Simulation summary

According to HISS, an As vacancy near the Al2O3/Ga-terminated GaAs(001) interface (7.6 Å into the GaAs from interface 1, the upper cation-terminated (001) face of GaAs against Al2O3, at a site bonded to 4 Ga) (remark: one site in one model; a metastable level in HSE06; the same calculation in HSE06 missed its lab check) has an Et − Ev (+3/+2), GaAs of 0.21 eV, an Et − Ev (+1/0), GaAs of 0.99 eV and an Et − Ev (0/-1), GaAs of 0.93 eV.